First-principles data

WCr3B4 in Pc, No. 7 / SevenNet-0 (machine-learned potential) / formation energy: -0.57 eV per atom
Sc3Te4 in Cmmm, No. 65, Te-site Br (Br_Te) (5-fold site), 1 out of 16 / LDA / density of states within about 0.4 eV of the Fermi energy: 0.465 states/eV per atom